Simulation summary

Crystal & Symmetry & System & Functional & Remark & Result \\
\hline
hexagonal RuScP & No. 189 & r2SCAN-relaxed structure & LAK + Boltzmann transport with a constant relaxation time & the same calculation in r2SCAN missed its lab check on Hall coefficients for a constant mean free path; so anisotropic that a polycrystal's value can lie far from the mean & 295 K ordinary Hall coeff. (low field, B along a, − for electrons, + for holes) -0.375 ×10⁻¹⁰ m³/C; low-field ordinary R_H (295 K, H ∥ c) 42.7 ×10⁻¹⁰ m³/C; low-field ordinary Hall constant at 295 K, averaged over field directions (positive if hole-like) 14.0 ×10⁻¹⁰ m³/C \\
tBuOH adsorbed on bare NiSi(010), in the setting Pnma, whose b is the shortest axis & - & coverage 0.89 per nm², intact & r2SCAN+rVV10 & not checked against measurements; the thin slab distorts; the surface is metastable, as it has a lower form & adsorption energy (negative if bound) -1.33 eV \\
*CH₂CNHC → *CH₂CNC + *H over Co(0001) & - & - & optB88-vdW//rev-vdW-DF2 & the same calculation in rev-vdW-DF2 missed its lab check & reaction barrier measured from the adsorbed reactant 1.21 eV \\
YAl3N4 & Cm & Mg on Y's site, an ordered alloy & hybrid DFT (HSE06) & not checked against measurements & highest thermodynamically stable charge state 1 e; lowest stable charge state q -1 e \\
the gas-phase dissociative electron attachment e⁻ + CrOCl3 → CrCl3 + O⁻ & - & - & B2GP-PLYP-D3(BJ)//ωB97X-D3(BJ) & not checked against measurements; spin-contaminated & 0 K thermochemical limit for the reaction 2.44 eV \\
the reaction Ru(CO)5* → Ru(CO)4* + CO* on Ru(0001) & - & - & RPBE//rev-vdW-DF2 & it probably has a faster way to split; a reactant or product has no intact minimum & apparent activation barrier, referenced to the gas-phase reactant -2.24 eV \\
Si & - & Au(Si)–Cᵢ complex, charge 0, spin 3/2, about Cs symmetry, nucleus: Si with 1 C at 1.83 Å, 3 Si at 2.32 to 2.50 Å and 1 Au at 2.48 Å, 1.83 Å from the atom with the most spin & PBEsol on HSE06 geometries & a state with opposed spins is lower; the ground state is unsure; not a gapped ground state in this method; the isotropic part lacks core polarization & ²⁹Si a_iso 5.21 MHz; anisotropic ²⁹Si hyperfine constant b (A∥ = a + 2b) -4.37 MHz \\
cubic Rh & No. 225 & Arᵢ defect, most stable position, Ar coordination: 4 Rh & DFT (r2SCAN) & - & lowest of the three local vibrational mode energies of Ar (host atoms fixed) 46 meV; second-lowest of the three local vibrational mode energies of Ar (host atoms fixed) 46 meV; highest of the three localised-mode energies of argon (frozen host) 46 meV \\
amorphous multicomponent oxide with In, Ga and Zn cations in a mole ratio of 1:1:4 & - & O atom (neighbours Zn at 1.94 Å (which has 4 O), Zn at 1.95 Å (4 O), Zn at 2.01 Å (4 O), Zn at 2.02 Å (3 O); 2.6 Å from the defect) at an O vacancy (charge 0; the missing O was bonded to 1 In and 3 Zn; nearest metals Zn at 1.5 Å, Zn at 1.7 Å, In at 1.9 Å, Zn at 2.5 Å and Zn at 3.6 Å) & LAK ΔSCF on r2SCAN geometries & not checked against measurements; a learned potential made the glass & XPS chemical shift ΔE_b of the O 1s level relative to its mean in the defect-free film -0.15 eV \\
α-AlF₃(01-12), six-coordinated site & - & ligand transfer F* + Hacac → acac* + HF, which hands acac to a top Al atom (originally bonded to 6 F), surface unit cell of 1.92 nm² & r2SCAN+rVV10 & the product has a lower form & new O–Al bond length in the product 1.76 Å \\
O solute atom at the Σ3 (111) symmetric tilt grain boundary about [1-10] in fcc Cu & - & 0.66 nm² per solute atom & RPBE & only its sign in r2SCAN was checked against measurements & free-surface minus interface segregation energy per solute atom (Rice-Wang, negative = embrittling), with the most stable site on either fracture surface -1.76 eV \\
heavily tin-doped GaAs (F-43m, 1.4×10²¹ dopant atoms/cm³ on 6.25% of the gallium sites) & - & periodically repeated neutral dopants, lattice constants fixed at the undoped r2SCAN values, no SOC & DFT (r2SCAN) & not checked against measurements & host-core-aligned shift of the valence band maximum (VBM) with doping -0.073 eV; unfolded weight at the valence band edge E_v 99 %; Sn character of the VBM 1.7 %; energy shift of the bottom of the conduction band on doping, with the cores of the host atoms lined up -0.118 eV; spectral weight P_Km(k) of the conduction band edge state 98 %; Sn-projected weight of the conduction-band edge 4.8 % \\
N_O defect in a-In-Ga-Zn-O with a cation ratio of In:Ga:Zn = 1:4:1 & - & at an O site with original Ga–O bond lengths of 1.85, 1.91 and 2.01 Å & HSE06 (relaxed in HSE06) & a learned potential made the glass; not checked against measurements, and a related check on crystals missed; one site in one model & V_O filling energy per ½N₂ (charge 0 vacant, -1 occupied, ε_F at the CBM, negative if energy is released) -0.33 eV; V_O filling energy per ½N₂ (charge +2 vacant, -1 occupied, ε_F at the CBM, negative if energy is released) -0.46 eV \\
monoclinic β polymorph of Ga₂O₃ (C2/m) with Ga-site In doping (site fraction 4.17%, dopant density 1.6×10²¹/cm³) & - & periodic neutral impurity centers of C_1h symmetry, 6 O in the first coordination shell, pristine r2SCAN lattice vectors, non-SOC calculation & LAK on r2SCAN geometries & the same calculation in HSE06 missed its lab check & calculated change in the gap between the host-like VBM and CBM on doping 0.034 eV \\
the Σ5 (001) twist grain boundary in L12 Al3Sc & - & - & DFT (r2SCAN) & - & r_max of interstitial sites (site centre to nearest nucleus) 2.21 Å \\
the gas-phase reaction Cr(CO)5(PF3) → Cr(CO)4(PF3) + CO & - & - & a collision-limit estimate on PBE0-D3(BJ) & not checked against measurements & log10 of the upper limit to the high-pressure-limit rate constant (s⁻¹) at 200 °C -3.1; log10 of the upper limit to the high-pressure-limit rate constant (s⁻¹) at 300 °C 0.6; log10 of the upper limit to the high-pressure-limit rate constant (s⁻¹) at 400 °C 3.2 \\
amorphous Si₃N₄ with NH₂ and NH surface densities of 4.3 and 4.3 nm⁻², respectively & - & C atom (bonded to 2 H and 2 C; one of 2 alike) of intact adsorbed BuNH2, adsorbate coverage of 0.86 per nm² & PBEsol ΔSCF on r2SCAN+rVV10 geometries & its lab check passed, but had no case like this; one small patch, and a learned potential made the glass; the surface is metastable, as it has a lower form; a bond of the surface opens & C 1s core-level binding energy (CLBE, from the surface's pre-adsorption vacuum level, aligned to one measured peak) 290.05 eV \\
amorphous InGaZnO4 & - & In atom (neighbours O at 2.07, 2.13, 2.17, 2.19 and 2.22 Å; nearest metal Zn at 3.06 Å; 4.19 Å from the defect) at an O vacancy (charge +1; the missing O was bonded to 1 In and 3 Zn; nearest metals Zn at 2.0 Å, In at 2.1 Å, Zn at 2.2 Å, Zn at 2.5 Å and Zn at 3.4 Å) & LAK on r2SCAN geometries & a learned potential made the glass; it may ionize in a larger cell; this form is never the stable one in HSE06 & local s spin magnetization inside the PAW sphere 0.003 electrons; p contribution to the atom's net spin in its projector augmented-wave (PAW) sphere 0.000 electrons; on-site d spin population (PAW sphere) 0.000 electrons \\
amorphous In-Ga-Zn oxide (In:Ga:Zn = 4:2:3) & - & O atom (bonded to 2 Ga and 1 Zn; 2.87 Å from the defect) at an O vacancy holding one H (charge +1; as H on metal; the missing O was bonded to 2 In and 1 Ga; nearest metals Ga at 1.6 Å, In at 2.1 Å, In at 2.9 Å, In at 3.1 Å and Ga at 3.2 Å) & LAK on r2SCAN geometries & such values missed their lab check; a learned potential made the glass & ¹⁷O quadrupole coupling constant (C_Q) 4.30 MHz \\
cubic Mo & No. 229 & suspended (111)-oriented film, 3 nm in thickness,, 33-monolayer film, J ∥ [10-1], 300 K & PBEsol + non-self-consistent spin-orbit coupling on rescaled r2SCAN geometries & not checked against measurements & ballistic conductance per width G/W at -0.2 eV relative to the Fermi level 20.9 G₀/nm; ballistic conductance per width G/W at -0.1 eV relative to the Fermi level 21.2 G₀/nm; ballistic conductance per width G/W at +0.1 eV relative to the Fermi level 18.9 G₀/nm; ballistic conductance per width G/W at +0.2 eV relative to the Fermi level 20.7 G₀/nm \\
interstitial oxygen near the interface between amorphous HfO₂ and the underlying amorphous InGaZn₄O₇ & - & d = 1.2 Å from interface 1 into a-HfO₂, bonding: 2 O (q = +2), 2 Hf + 1 Zn (q = -2) & hybrid DFT (HSE06) & one site in one model; the glass itself may hold the carrier; includes a wider rearrangement of the stack; the defect moves or rebonds away from this site; this method missed its lab check; includes rebonding & total mass-weighted displacement, 0/-2 9.3 amu^½ Å \\
surface reaction AlH(CH₃)₂I* → AlH(CH₃)₂* + I* on the Al-terminated γ-TiAl(110) surface & - & - & harmonic transition-state theory on optB88-vdW//rev-vdW-DF2 & the same calculation in rev-vdW-DF2 missed its lab check on barriers; only an estimate, as no saddle converged & common logarithm of the rate constant of the back reaction in s⁻¹ per site, at 300 °C and unit coverages 9.6 \\
gas-phase dissociation C6HF5⁺ → C6HF4⁺ (SMILES Fc1[c]cc(F)c(F)c1F) + F & - & parent molecule: pentafluorobenzene & ωB97M-V//ωB97X-D3(BJ) & not checked against measurements & 0 K dissociation energy 5.41 eV \\
tetragonal Au₂YSi₂ & No. 139 & r2SCAN-relaxed structure & LAK & - & ballistic conductance per unit area across the (001) plane 0.421 ×10¹⁵ S/m²; ballistic conductance per unit area across the (100) plane 0.415 ×10¹⁵ S/m²; ballistic conductance per unit area across the (110) plane 0.406 ×10¹⁵ S/m²; ballistic conductance per unit area across the (101) plane 0.425 ×10¹⁵ S/m²; ballistic conductance per unit area across the (111) plane 0.413 ×10¹⁵ S/m² \\